Computed values

Crystal, Case, Functional, Remark, Barrier to pass through the sheet from its physisorption well on the way in from above [eV]
"one CH4 molecule on free-standing monolayer h-BN with a 16-atom hole (four rings, fused as in pyrene) whose 10 rim atoms each carry one H", "the relaxed defect's two sides differ, and one is called the upper", RPBE-D3(0) on r2SCAN+rVV10 geometries, "r2SCAN+rVV10 missed its lab check on the few such cases measured; the top lies outside the opening, and another way may avoid it; partly strain, at r2SCAN+rVV10's lattice constant", 0.046